Computed values

beta-Ga2O3 (space group C2/m), Ge on Ga's site next to a vacancy of O by HSE06 hybrid DFT (remark: Ge_Ga–v_O(+3) is lower with its parts further apart) → total magnetisation (charge state +3) 0 μB
ZrSiO4 (space group I41/amd), La on Zr's site next to La on Zr's site by HSE06 hybrid DFT → total magnetisation (charge state 0) 0 μB, total magnetisation (charge state -2) 0 μB